| crystal | space group | method | states at the Fermi level [per eV per atom] |
|---|---|---|---|
| Ta4Nb5In | P4/mmm | DFT (r2SCAN) | 0.99 |
| LaTi2Zn9 | R-3m | DFT (r2SCAN) | 0.36 |
| Sc4Ge3 | I-43d | DFT (r2SCAN) | 0.11 |
| Ca3Ag4Sn7 | C2/m | DFT (r2SCAN) | 0.32 |
| YRh4In3 | P4/mmm | DFT (r2SCAN) | 0.23 |
| TaMoB2 | Amm2 | DFT (r2SCAN) | 0.37 |
| Sc2MgCoC | P4/mmm | DFT (r2SCAN) | 0.41 |
| La3Pd4Al2 | C2/m | DFT (r2SCAN) | 0.64 |
| SrRh2GaGe | P4/nmm | DFT (r2SCAN) | 0.40 |
| CuGe13Si17P | Pm | DFT (r2SCAN) | 0.072 |
| V4W4Mo | I4/mmm | DFT (r2SCAN) | 0.76 |
| Li17Ag3Sn6 | P31m | DFT (r2SCAN) | 0.25 |